First-principles data

GFN1-xTB (tight binding) predicts that Bi substituting for Nb in NbWSe4 [P-3m1] (16.7% Bi) has a mean density of states in a window of roughly ±0.4 eV centred on E_F of 0.502 states/eV per atom.
DFT (PBEsol) gives neutral cobalt on the aluminum site (CoAl) (site 4 of 4) in CoAl7 [P-6m2, No. 187] (32-atom simulation cell) a mean density of states in a window of roughly ±0.4 eV centred on E_F of 0.500 states/eV per atom, a spin polarisation in the vicinity of the Fermi level of -4.67 % and a maximum spin magnetic moment on a single atom of 0.374 Bohr magnetons.
r2SCAN meta-GGA predicts that Co substituting for Pt in BaPtSi3 [I4mm] (1 in 5) has a mean density of states in a window of roughly ±0.4 eV centred on E_F of 0.314 states/eV per atom.
AM05 gives substitutional gallium on the aluminum site (GaAl) (next to 8 Al, 2 Ti and 2 W) in TiWAl6 [C2/m, No. 12] (site fraction 1/18) a mean density of states in a window of roughly ±0.4 eV centred on E_F of 0.304 states/eV per atom.
r2SCAN meta-GGA gives neutral tellurium on the indium site (TeIn) (site 1 of 3) in ordered In0.5Ga0.5Te [Pm, No. 6] (24-atom simulation cell) (remark: doubtful) a mean density of states in a window of roughly ±0.4 eV centred on E_F of 0.398 states/eV per atom.
revPBE gives TiCoSi [P-62m] a mean density of states in a window of roughly ±0.4 eV centred on E_F of 0.698 states/eV per atom.
DFT-LDA predicts that substitutional aluminum on the silicon site (AlSi) (3-fold site) in Si2CGe [Pmn21, No. 31] (dopant: Al, 6.25%) has a mean density of states in a window of roughly ±0.4 eV centred on E_F of 0.107 states/eV per atom.
r2SCAN meta-GGA predicts that substitutional phosphorus on the silicon site (PSi) (site 1 of 4) in ordered Sn0.3Ge0.3Si0.4 [R3m, No. 160] (dopant: P, 8.33%) (remark: doubtful) has a mean density of states in a window of roughly ±0.4 eV centred on E_F of 0.150 states/eV per atom.
r2SCAN meta-GGA gives a neutral silicon vacancy (VSi) (next to 4 Hf, 9 Si and 1 Ta) in Hf3TaSi8 [C222, No. 21] (24-atom simulation cell) a mean density of states in a window of roughly ±0.4 eV centred on E_F of 0.328 states/eV per atom.
r2SCAN meta-GGA predicts that a neutral germanium vacancy (VGe) in GeSi2C2Sn [I-4m2, No. 119] (54-atom simulation cell) has a mean density of states in a window of roughly ±0.4 eV centred on E_F of 0.089 states/eV per atom.
DFT (PBEsol) predicts that ZrMn2 Laves phase has a mean density of states in a window of roughly ±0.4 eV centred on E_F of 1.281 states/eV per atom, a spin polarisation in the vicinity of the Fermi level of 12.95 % and a maximum spin magnetic moment on a single atom of 0.825 Bohr magnetons.
SCAN gives a neutral Ru vacancy in Ru [Fm-3m] (27-atom cell) a mean density of states in a window of roughly ±0.4 eV centred on E_F of 1.024 states/eV per atom.
r2SCAN meta-GGA predicts that substitutional gold on the platinum site (AuPt) (6-fold site) in Pt2HgSe3 [P-3m1, No. 164] (dopant: Au, 12.5%) has a mean density of states in a window of roughly ±0.4 eV centred on E_F of 0.210 states/eV per atom.
DFT (PBEsol) gives a sheet of MoTeSe a mean density of states in a window of roughly ±0.4 eV centred on E_F of 0.270 states/eV per atom and a mixing enthalpy ΔH_mix with respect to MoTe2 and MoSe2 in the same 2D structure of -46.80 meV atom⁻¹.
DFT (PBEsol) predicts that a neutral silicon vacancy (VSi) (site 8 of 8) in Sn3Si4 [Cm, No. 8] (42-atom simulation cell) has a mean density of states in a window of roughly ±0.4 eV centred on E_F of 0.204 states/eV per atom.
DFT (PBE) gives substitutional titanium on the zirconium site (TiZr) (site 3 of 3) in ordered Hf0.5Zr0.5N [P3m1, No. 156] (dopant: Ti, 11.1%) a mean density of states in a window of roughly ±0.4 eV centred on E_F of 0.329 states/eV per atom.